With vdW-DF-C09, we obtain for RhCdAuZn3 (I4/mmm) a density of states within about 0.4 eV of the Fermi level of 0.289 states/eV per atom. Calculations on BeSnSb2 (I-42d) with PET-OMAD-S (machine-learned potential) yield a volume of 27.5 Å³ per atom. With r²SCAN, we obtain for PdSnF6 (R-3) (-0.75% biaxial strain in the (0001) plane) (remark: doubtful: two programs disagree under PBEsol) a lattice constant a of 5.235 Å. With PBEsol, we obtain for Ag3C3N3Te2S (Cm) (remark: doubtful: it relaxed to a cell whose proportions differ from the given one's by over 8%) a bulk modulus of 28 GPa. Calculations on TiCr5 (C2/m) (-2.4% biaxial strain in the (010) plane, other dimensions held) with WC yield a density of states within about 0.2 eV of the Fermi level of 0.610 states/eV per atom, an energy relative to the unstrained cell of 24.13 meV/atom and a mean in-plane stress, positive in tension of -14.66 GPa. With PET-OMat-S+D3(BJ) (machine-learned potential), we obtain for chalcopyrite zinc tin phosphide (I-42d) (+2.4% biaxial strain in the (100) plane, other dimensions held) an energy relative to the unstrained cell of 12.17 meV/atom and a mean in-plane stress, positive in tension of 3.435 GPa. With HSE06, we obtain for Y3HfAl8 (P3m1) a calculated band gap of 0.00 eV. Calculations on CaCu4P2 (R-3m) (+1% biaxial strain in the (0001) plane, other dimensions held) with HSE06 yield a density of states within about 0.2 eV of the Fermi level of 0.093 states/eV per atom, an energy relative to the unstrained cell of 2.459 meV/atom and a mean in-plane stress, positive in tension of 2.507 GPa. Calculations on V4SiC2P (P-6m2) with HSE06 yield a calculated band gap of 0.00 eV. With PBEsol, we obtain for AcAgOSe (P4/nmm) (+1% biaxial strain in the (110) plane) a lowest optical phonon at the zone centre (negative if imaginary) of 43.61 cm⁻¹. With PBEsol, we obtain for NiCu (I41/amd) (on the lattice of AuCu) a density of states within about 0.2 eV of the Fermi level of 1.614 states/eV per atom, a mean Fermi velocity of 1.748 10⁵ m/s, a spin polarisation near the Fermi level of -67.98 %, a largest spin moment on one atom of 0.442 μB, a Drude plasma energy (mean over directions) of 4.434 eV and a Drude plasma energy (in the basal plane) of 4.472 eV. With HSE06, we obtain for MnGeF6 (P-1) a volume of 13.9 Å³ per atom.